At the r2SCAN level, Sc4AuCBi (Cmcm) shows an absorptive part of the interband relative permittivity at 0.5 eV of 36, an absorptive part of the interband relative permittivity at 0.75 eV of 30, an absorptive part of the interband relative permittivity at 1 eV of 20, an absorptive part of the interband relative permittivity at 1.25 eV of 17, an absorptive part of the interband relative permittivity at 1.5 eV of 14 and an absorptive part of the interband relative permittivity at 2 eV of 13.